SiO2(101) (α-cristobalite, 4.9 single silanols/nm²), reaction O-SiH2Me* + H2O → O-SiHMe(OH)* + H2 (co-reactant's ligand exchange; following O-H* + SiH3Me → O-SiH2Me* + H2; the grafted Si is bonded to one O of the surface), computational cell spanning 1.63 nm^2
functional: transition-state theory on HSE06-D3(BJ)//r2SCAN+rVV10
remark: r2SCAN+rVV10 missed its lab check on barriers
log10(r/s⁻¹) per free site from the gas at 1 Torr and 100 °C: -8.7
log10(r/s⁻¹) per free site from the gas at 1 Torr and 200 °C: -6.9
log10(r/s⁻¹) per free site from the gas at 1 Torr and 300 °C: -5.8
log10(r/s⁻¹) per free site from the gas at 1 Torr and 400 °C: -4.9
decadic logarithm of the unimolecular rate constant (s⁻¹) for reaction of the adsorbed complex at 100 °C: -6.3
decadic logarithm of the unimolecular rate constant (s⁻¹) for reaction of the adsorbed complex at 200 °C: -2.9

clean Ge(111)-2×2 with adatoms, reaction Ge2H6(g) → Ge2H5* + H* (dissociative adsorption; Ge2H5 goes to the Ge adatom and H to the Ge rest atom) at an adatom and the nearest rest atom (bare Ge and bare Ge), 1.66 nm² cell
functional: transition-state theory on HSE06-D3(BJ)//r2SCAN+rVV10
remark: r2SCAN+rVV10 missed its lab check on barriers; a lower path may exist
log10(rate/s⁻¹) per free site from the gas at 1 Torr, 300 °C: -2.1
log10(rate/s⁻¹) per free site from the gas at 1 Torr, 400 °C: -1.5
log10(rate/s⁻¹) per free site from the gas at 1 Torr, 500 °C: -1.0
log k (base 10, s⁻¹) referenced to the adsorbed state, T = 300 °C: 3.7
log k (base 10, s⁻¹) referenced to the adsorbed state, T = 400 °C: 5.0
log k (base 10, s⁻¹) referenced to the adsorbed state, T = 500 °C: 5.9

H-terminated Si(100)-(2×1) (one H per dimer atom), etch step H2O2(g) → H2O (near the surface, with no covalent bond to it) + O (on the site's neighbour Si and a further Si), with the surface's Si-Si parted (the first reaction of H2O2 near the Si-Si back bond of (*Si)2(*SiH)SiH; biaxially strained by -2%), lateral cell size: 1.14 nm²
functional: transition-state theory on HSE06-D3(BJ)//r2SCAN+rVV10
remark: r2SCAN+rVV10 missed its lab check on barriers; another bond may react more easily
log10(r/s⁻¹) for barrier crossing per vacant site from the gas at 1 Torr and 25 °C: -13.8
log10(r/s⁻¹) for barrier crossing per vacant site from the gas at 1 Torr and 250 °C: -6.7
log10(r/s⁻¹) for barrier crossing per vacant site from the gas at 1 Torr and 600 °C: -2.7
decadic logarithm of the barrier-crossing rate constant in s⁻¹ from the adsorbed state at 25 °C: -7.1
decadic logarithm of the barrier-crossing rate constant in s⁻¹ from the adsorbed state at 250 °C: 1.3